DFT results

Formula, Symmetry, Case, Functional, Result
tetragonal PTO, P4mm, Mg-for-Ti substitution, DD-RSH-CAM, "distance from the Mg atom to its nearest neighbour, O (charge 0) 2.01 Å; displacement of the Mg atom from the lattice site (charge 0) 0.13 Å; distance from the Mg atom to its nearest neighbour, O (charge -1) 2.02 Å; displacement of the Mg atom from the lattice site (charge -1) 0.07 Å; distance from the Mg atom to its nearest neighbour, O (charge -2) 1.96 Å; displacement of the Mg atom from the lattice site (charge -2) 0.12 Å"
hafnon (hafnium silicate), -, Mg interstitial, DD-RSH-CAM, "distance from the Mg atom to its nearest neighbour, O (charge +2) 1.88 Å; distance from the Mg atom to its nearest neighbour, O (charge 0) 1.85 Å"
zinc oxide, -, Mg interstitial, DFT-r2SCAN, "distance from the Mg atom to its nearest neighbour, O (charge +2) 1.93 Å"
ferroelectric lithium tantalate, -, Mg interstitial, DFT-r2SCAN, "distance from the Mg atom to its nearest neighbour, O (charge +1) 2.02 Å"